{"formula": "MgZnO2", "sg": "R-3m", "xc": "PBE", "remark": "doubtful: it includes the strain energy of another functional's geometry", "energy relative to the Cm structure [meV/atom]": 39.10}
{"formula": "ZrCu", "sg": "R-3m", "xc": "PBE", "remark": "doubtful: it includes the strain energy of another functional's geometry", "energy relative to the Cm structure [meV/atom]": 300.4}
{"formula": "SiC", "sg": "P-6m2", "xc": "PET-OMat-S (machine-learned potential)", "energy relative to the Cm structure [meV/atom]": 567.4}
{"formula": "CuCo", "sg": "R-3m", "xc": "PW91", "remark": "doubtful: it includes the strain energy of another functional's geometry", "energy relative to the Cm structure [meV/atom]": 1.86}
{"formula": "rock-salt GeC", "sg": "Fm-3m", "xc": "MACE-MPA-0 (machine-learned potential)", "energy relative to the Cm structure [meV/atom]": 521.0}
{"formula": "ZnSiO3", "sg": "Ibam", "xc": "LDA", "remark": "doubtful: it includes the strain energy of another functional's geometry", "energy relative to the Cm structure [meV/atom]": -196.8}
{"formula": "zinc-blende SiGe", "sg": "F-43m", "xc": "PW91", "energy relative to the Cm structure [meV/atom]": -9.04}
{"formula": "Cd2SeTe", "sg": "P-4m2", "xc": "MACE-MPA-0+D3(BJ) (machine-learned potential)", "energy relative to the Cm structure [meV/atom]": 3.39}